Simulation summary

compound, space group, functional, calculated band-gap energy [eV]
K2Pb2S3, C2/m, r2SCAN+SOC, 1.26
LaLiO4Ti, P4/nmm, r2SCAN, 2.85
Cd5La, P6/mmm, PBEsol, 0.00
Hf3N2, R3m, HSE06, 0.00